Computed values

compound  case  theory  remark  result
hydroxylated anatase TiO2(001), with 4.7 terminal OH per nm²  Ti atom (in HI2OTi; bonded to O and 2 I, and to 2 O of the surface) of the adsorbed product of the step O-TiI3* + H2O → O-TiI2(OH)* + HI (earlier: TiI4 binds at O-H and loses I as HI), coverage 0.78 per nm²  r²SCAN ΔSCF on r²SCAN+rVV10 geometries  not checked against measurements; the real surface's full reconstruction is left out; the product may have lower forms; less sure for a transition metal in a compound  core-level Ti 2p3/2 binding-energy shift (relative to Ti bonded to 4 I in gaseous titanium tetraiodide) -0.47 eV; initial-state part of the Ti 2p3/2 shift (relative to Ti bonded to 4 I in gaseous titanium tetraiodide) 0.14 eV; final-state (screening) part of the Ti 2p3/2 shift (relative to Ti bonded to 4 I in gaseous titanium tetraiodide) -0.61 eV
pristine TiN (100) facet  surface Ti atom (bonded to H and 5 N; 0.1 Å above the adsorbate-free surface's top heavy atom) beside the adsorbed product of the step H2S → SH* + H* (H2S dissociates at a bond to H), at a coverage of 0.86/nm²  r²SCAN ΔSCF on r²SCAN+rVV10 geometries  its lab check passed, but had no case like this; the product may have lower forms  Ti 2p3/2 binding energy shift relative to the substrate peak 0.29 eV; initial-state part of BE(Ti 2p3/2) − BE(substrate Ti 2p3/2) 0.19 eV; relaxation contribution to the Ti 2p3/2 chemical shift with respect to the substrate peak 0.10 eV